With r²SCAN with HSE06 band edges, we obtain for the point defect V_Bi in Bi2GeO5 [Cmc2_1] (remark: further charges may be stable) a zero phonon line (electron capture at charge +1) of 2.43 eV, a relaxation energy (electron capture at charge +1) of 1.69 eV, a mean phonon energy (electron capture at charge +1) of 76 meV and a classical barrier to nonradiative capture (electron capture at charge +1) of 0.08 eV. Calculations on monoclinic W2YKO8(1 1 0) surface (outermost layer O, subsurface 2 O, from the bulk band edges) with hybrid DFT (HSE06) yield an electron affinity of 2.9 eV.